First-principles data

When a technetium atom occupying a gallium lattice site in β-gallium oxide (Ga site with O coordination number 6 and average bond distance 2.00 Å, supercell moment 1 μB for charge +3, 2 μB for charge +2, metastable atomic arrangement for charge +3) is calculated with HSE (remark: the host also self-traps holes; such barriers missed their lab check, and real ones can be far lower), the classical capture barrier from the configuration-coordinate curves (hole capture at charge +2) is 0.13 eV and the Marcus capture barrier (hole capture at charge +2) is 0.14 eV.
We ran HISS on a bismuth atom occupying a hafnium lattice site in monoclinic hafnium oxide (P2_1/c) (μ_tot(q = 0) = 1 μB, μ_tot(q = -1) = 0 μB) (remark: one charge is never the lowest (negative U); the host also self-traps holes; such barriers missed their lab check, and real ones can be far lower) and found that its classical capture barrier from the configuration-coordinate curves (hole capture at charge -1) is 0.65 eV and its Marcus capture barrier (hole capture at charge -1) is 0.46 eV.
When a cobalt atom occupying a gallium lattice site in wurtzite gallium nitride (P6_3mc) (μ_tot(q = 0) = 4 μB, μ_tot(q = -1) = 3 μB) is calculated with DD-r2SCAN (remark: such barriers missed their lab check, and real ones can be far lower), the classical capture barrier from the configuration-coordinate curves (electron capture at charge 0) is 1.19 eV, the Marcus capture barrier (electron capture at charge 0) is 1.06 eV and the Marcus capture barrier (hole capture at charge -1) is 0.64 eV.
When Cd on Si's site in 4H-SiC (P63mc) (on the hexagonal site of Si, net spin 1 μB at charge -1 and 0 μB at charge -2) is calculated with DD-r2SCAN (remark: from an extrapolated curve; such barriers missed their lab check, and real ones can be far lower), the classical capture barrier from the configuration-coordinate curves (hole capture at charge -2) is 1.51 eV.
We ran r²SCAN on a complex of an indium monovacancy and a lithium atom occupying a zinc lattice site in IGZO (P2/m) (ordered-cation cell, In site, coordination number 6 (O), d_avg = 2.19 Å, M = 2 μB (q = 0), M = 1 μB (q = -1)) (remark: the same atoms are lower as another defect; such barriers missed their lab check, and real ones can be far lower) and found that its classical capture barrier from the configuration-coordinate curves (electron capture at charge 0) is 0.29 eV.
We ran r²SCAN on Ca on Al's site in wurtzite AlN (P63mc) (net spin 2 μB at charge +1 and 1 μB at charge 0) (remark: such barriers missed their lab check, and real ones can be far lower) and found that its classical capture barrier from the configuration-coordinate curves (hole capture at charge 0) is 0.08 eV.
When a manganese atom occupying a lanthanum lattice site in hexagonal lanthanum oxide (μ_tot(q = +3) = 1 μB, μ_tot(q = +2) = 2 μB) is calculated with HISS (remark: the spin is unsure; may be a broken-symmetry spin state; the host also self-traps holes; such barriers missed their lab check, and real ones can be far lower), the classical capture barrier from the configuration-coordinate curves (hole capture at charge +2) is 0.00 eV and the Marcus capture barrier (hole capture at charge +2) is 0.01 eV.
We ran HSE on an osmium atom occupying a silicon lattice site in low quartz (silica) (net spin moment: 3 μB for charge -1, 2 μB for charge -2, metastable defect configuration for charge -2) (remark: such barriers missed their lab check, and real ones can be far lower) and found that its classical capture barrier from the configuration-coordinate curves (electron capture at charge -1) is 0.11 eV and its Marcus capture barrier (electron capture at charge -1) is 0.11 eV.